First-principles data

compound; space group; system; theory; result
Fe2Co7Si3; Immm; -; DFT-r2SCAN; compression modulus 237 GPa
Sb2Bi2Se3Te3; Cm, no. 8; -; r2SCAN+D3(BJ); "cell length a 7.292 Å; lattice parameter b 4.210 Å; c-axis lattice parameter 20.25 Å; crystal density 6.894 g/cm^3; average distance from each atom to its closest neighbor 2.973 Å; average distance from Bi to its 6 nearest neighbors 3.008 Å"
Sr5InGa5; P-6m2; -; DFT-PBEsol; "cell length a 5.764 Å; c-axis lattice parameter 10.38 Å"
Mg4ZnCd3Te8; C2; -; DFT-HSE06; "crystal density 4.690 g/cm^3; average distance from each atom to its closest neighbor 2.762 Å; cell length a 9.127 Å; lattice parameter b 12.93 Å; c-axis lattice parameter 9.128 Å; interaxial angle β in the conventional cell 90.00 °"
HfTi3O8; Cm; neutral Ti interstitial, 36-atom cell, from the pure elements; SevenNet-l3i5 (machine-learned potential); energy of formation -0.02 eV
Zr2CuP; Amm2; Mn substituting for Cu, 1 in 7; DFT-HSE06; substitution energy 1.88 eV
Na2HSI; P2_1/m, no. 11; neutral I vacancy defect (VI), 40-atom cell, from the pure elements; DFT-PBEsol; energy of formation 3.61 eV
Al3AgAu4Ca2; C222, no. 21; Cu substituting for Au (CuAu) (site 2 of 3), 1 in 12; DFT-PBEsol; electronic density of states near the Fermi level (within about 0.4 eV) 0.412 states/eV per atom
RhIrBaP2; I-4m2, no. 119; -; DFT-PBEsol; compression modulus 105 GPa
Na4GaI5; C2/m; (100) surface, 6.6 Å film; DFT-HSE06; "average distance from each atom to its closest neighbor 2.993 Å; geometric slab thickness excluding atomic radii 4.993 Å; minimum interatomic distance 2.942 Å"
WMnAl2O8; Cmmm, no. 65; neutral O vacancy defect (VO) (next to 1 Al, 1 Mn and 1 W), 48-atom cell; DFT-HSE06; "calculated energy gap between occupied and unoccupied states 1.425 eV; total magnetic moment per cell 12 μ_B; maximum local spin moment 3.671 μ_B"
InAuBa2O4; P4/mmm, no. 123; -; DFT-r2SCAN; "cell length a 4.158 Å; c-axis lattice parameter 8.536 Å"
(311)-oriented In2Au surface; Fm-3m, no. 225; 11.8 Å film; MGGAC; work function φ 4.49 eV
Ga3Y; Pm-3m, no. 221; neutral Ga vacancy defect (VGa), 32-atom cell, Y-rich; PET-MAD-S 1.6 (machine-learned potential); energy of formation 0.13 eV
(10-10)-oriented Pd2ZrLaSb2 surface; P-3m1, no. 164; 7.9 Å film; DFT-HSE06; work function φ 4.27 eV
Ta2NiS6; C2/m, no. 12; ultrathin sheet, 2 layers; rVV10; work function φ 5.70 eV